Calculations on the gallium aluminum phosphide Ga2AlP3 (space group C2221) with PBE yield a volumetric mass density of 3.442 g/cm³, an average nearest-neighbour interatomic distance of 2.381 Å, a unit cell dimension a of 5.504 Å, a b lattice parameter of 16.52 Å and a unit cell dimension c of 5.506 Å. Calculations on 3R-molybdenum disulfide (under biaxial strain of +1% in the (0001) plane) with HSE06@PBE yield a calculated energy band gap of 1.21 eV. Calculations on intermetallic Li3Ag (space group Fm-3m) (under biaxial strain of +1.6% in the (001) plane) with r2SCAN (remark: without LO-TO splitting) yield a highest phonon wavenumber at q = 0 (without LO–TO splitting) of 362 cm^-1. With rev-vdW-DF2, we obtain for GeMnO3 (space group R-3) a volumetric mass density of 4.450 g/cm³, an average nearest-neighbour interatomic distance of 1.908 Å, a unit cell dimension a of 4.854 Å, a unit cell dimension c of 19.26 Å and an average Mn-site bond length (6 nearest neighbors) of 1.896 Å. Experiment gives GeMnO3 (orthopyroxene, Pbca) a density of 4.777 g/cm³ (calculated from lattice constants, X-ray diffraction). Calculations on SnGe (space group C2/m) (+3% biaxial strain in the (010) plane) with PBE yield a calculated energy band gap of 0.00 eV. Calculations on the potassium gadolinium chromium oxide KGdCr2O6 (space group P4/mmm) (under biaxial strain of -4.5% in the (001) plane) with SCAN yield a net magnetization of 1.10 μB per atom. With MACE-MPA-0 (machine-learned potential), we obtain for SnSi5C4Ge2 (space group R3) a frequency of the lowest Γ-point optical mode (negative values denote imaginary frequencies) of 95.20 cm^-1. With LDA, we obtain for the manganese zirconium titanium oxide Mn2ZrTiO6 (space group R3) (remark: not the ground state; doubtful: it includes the strain energy of another functional's geometry) a ΔE_f of -2.75 eV atom⁻¹.